Formula & Space group & Functional & Remark & Net moment [μB per atom] \\
\hline
NaBiP2Se6 & #4 & r2SCAN & - & 0.00 \\
sodium lithium indium oxide NaLi4InO4 & #12 & r2SCAN+rVV10 & - & 0.00 \\
SmAuS2 & R-3m & r2SCAN & 4f moments left out & 0.00 \\
yttrium thallium carbide Y2Tl2C & #164 & r2SCAN+rVV10 & - & 0.00 \\